Crystal & Symmetry & System & Method & Surface energy per unit area [J/m^2] \\
\hline
Zr5Al3 & I4/mcm & (210) surface & r²SCAN & 1.88 \\